compound	symmetry	system	theory	remark	result
chalcopyrite silver aluminum telluride	-	substitutional Hg on the Ag site (Hg$_{Ag}$), 12.5% Hg doping	hybrid DFT (HSE06)	-	calculated highest occupied to lowest unoccupied eigenvalue gap 0.000 eV; highest spin moment of any atom 0.248 μB
YSc$_{3}$InN$_{5}$	Imm2	neutral vacant Sc site (Va$_{Sc}$) (site 3 of 3), supercell size: 30 atoms, reference: pure elements	DFT-LDA	doubtful: it includes the strain energy of another functional's geometry	energy of formation 9.24 eV
AuCuSn$_{2}$(11-20) slab	P-6m2	slab thickness = 10.8 Å	DFT (r2SCAN)	-	E$_{vac}$ − E$_{F}$ 4.40 eV
LaAlTe3	I-4m2	-	DFT-LDA	doubtful: it includes the strain energy of another functional's geometry	heat of formation -0.82 eV atom⁻¹
Ta3NbN4	Pm	Zr substituting for Ta (site 1 of 3), 16.7% Zr	DFT (r2SCAN)	-	DOS near E$_{F}$ (about ±0.4 eV) 0.257 states/eV per atom
ZrSn$_{2}$PtSe$_{8}$	P2/m	-	LAK	-	directional harmonic mean hole mass ⟨1/m$_{h}$*⟩⁻¹ 0.534 m0
4H-Ge	P63/mmc	(0001) surface, 19.7 Å film, hydrogen-capped	HSEsol	-	EA 3.94 eV
WGeSi	Cmcm	(001) surface, 4.6 Å film	DFT (r2SCAN)	doubtful: it includes the strain energy of another functional's geometry	surface energy σ 2.04 J m-2